Calculated properties

compound	space group	case	functional	remark	result
Hf5Sb4	P6_3/mcm, no. 193	Ta_Hf (14-fold site), 1 in 20	PET-OMAD-S (machine-learned potential)	-	substitution energy E_sub 1.07 eV
Ti3NbC2	Imm2	-	revPBE	-	density of states within about 0.4 eV of the Fermi energy 0.621 states/eV per atom
In2NAs	R3m, no. 160	neutral As_i, 28-atom cell, from the pure elements	vdW-DF-cx	doubtful: it includes the strain energy of another functional's geometry	formation energy 1.27 eV
2H-AgCoO2	P63/mmc	(11-20) surface, 7.1 Å film	DFT-HSE06	-	valence band maximum below the vacuum level 5.69 eV